{"compound": "amorphous In-Ga-Zn-O (In:Ga:Zn = 1:1:4)", "system": "Zn atom (bonded to 4 O; 2.51 Å from the defect) at an O vacancy holding one H (charge -1; as H on metal; the missing O was bonded to 4 Zn; nearest metals Zn at 1.5 Å, Zn at 1.7 Å, In at 2.1 Å, Zn at 2.7 Å and Zn at 3.3 Å)", "method": "DFT (r2SCAN)", "remark": "such values missed their lab check; a learned potential made the glass; it may ionize in a larger cell; metals trap two of the electrons, and in HSE06 such forms are almost never as stable as charge +1", "zinc-67 quadrupolar coupling C_Q [MHz]": 21.8, "quadrupolar asymmetry": 0.84}
{"compound": "Ru(0001)-(2×2) with 0.25 ML of O in hcp sites", "system": "C atom (in C2H5; bonded to 2 H and C, and to 2 Ru of the surface) of the adsorbed product of the step ZnEt2 → ZnEt* + Et*, surface coverage 0.99 nm⁻²", "method": "RPBE ΔSCF on r²SCAN+rVV10 geometries", "remark": "not checked against measurements; the product may have lower forms", "C 1s binding energy plus adsorbate-free surface work function, minus the 1s binding energy of C bonded to 3 H and C in gaseous diethylzinc [eV]": -1.45}
{"compound": "CoH(PF3)3(ads) → Co(PF3)3(ads) + H(ads) on Si-terminated CoSi2(111)", "method": "harmonic transition-state theory on RPBE//rev-vdW-DF2", "log10(k_1/s⁻¹), forward step, T = 200 °C": 9.1, "log10(k_1/s⁻¹), forward step, T = 300 °C": 9.7, "log10(k_1/s⁻¹), forward step, T = 400 °C": 10.1, "log10 k_b (s⁻¹ per site, unit coverages) at 300 °C": 8.2}
{"compound": "Se-substitutional Re in freestanding ML 2H-WSe2", "method": "hybrid DFT (HSE06)", "remark": "such sites, shapes and spins missed their lab check", "M_tot (spin only, q = +1) [Bohr magnetons]": 2, "minimum Re–W distance for defect charge +1 [Å]": 2.49, "Q_B(Re) at q = +1 [e]": 0.01, "M_tot (spin only, q = 0) [Bohr magnetons]": 3, "minimum Re–W distance for defect charge 0 [Å]": 2.62, "Q_B(Re) at q = 0 [e]": 0.05}
{"compound": "amorphous In-Ga-Zn-O (In:Ga:Zn = 10:1:1)", "system": "O atom (bonded to 3 In and 1 Ga at 1.97 to 2.20 Å), melt-quench model no. 3, without defects", "method": "DFT (r2SCAN)", "remark": "such values missed their lab check; a learned potential made the glass; the sign means little, as η is near 1", "C_Q(¹⁷O) [MHz]": -1.49, "quadrupolar asymmetry": 0.91}
{"compound": "hydrogen interstitial (H_i) in amorphous In-Zn oxide with In:Zn = 1:3", "system": "153-atom supercell, sample 6", "method": "HSE06 (relaxed in HSE06) + transition-state theory with r²SCAN prefactors", "remark": "a learned potential made the glass; the activation energy is too high, to judge by measurements", "common logarithm of the defect's diffusion coefficient in cm² s⁻¹, charge state +1, 100 °C": -21.9, "common logarithm of the defect's diffusion coefficient in cm² s⁻¹, charge state +1, 200 °C": -17.5, "common logarithm of the defect's diffusion coefficient in cm² s⁻¹, charge state +1, 300 °C": -14.7, "common logarithm of the defect's diffusion coefficient in cm² s⁻¹, charge state +1, 400 °C": -12.7}
{"compound": "Se vacancy with added H near the interface of amorphous HfO2 on monolayer WSe2", "system": "d = 1.6 Å from interface 1 into ML WSe2", "method": "HSE06+D3(BJ)", "remark": "one site in one model; this method missed its lab check", "trap energy above the valence band of 1L WSe2, 0/-1 transition [eV]": 1.09, "trap energy above the valence band of 1L WSe2, -1/-2 transition [eV]": 1.73}
{"compound": "AuAl2 (purple plague)", "space_group": "Fm-3m", "system": "aluminum vacancy (V_Al)", "method": "RPBE + dilute-defect thermodynamics with r²SCAN vibrations", "remark": "the same calculation in r2SCAN missed its lab check on diffusion in compounds", "log10 c_eq (per lattice site) at 400 °C, stoichiometric composition": -8.5, "base-10 logarithm of the equilibrium number of defects per lattice site at 400 °C in off-stoichiometric material with 0.2 at.% excess aluminum": -10.3, "base-10 logarithm of the equilibrium number of defects per lattice site at 400 °C in off-stoichiometric material with 0.2 at.% excess gold": -6.6}